crystal, space group, method, result
Rb2AgF5, "P4/mmm, no. 123", r2SCAN, mean phonon frequency (Rb) 68 cm-1; mean phonon frequency (Ag) 201 cm-1; mean phonon frequency (F) 230 cm-1
Ge(PO4)F, "Pnma, no. 62", r2SCAN, isochoric specific heat at 298 K 0.608 J/(g K)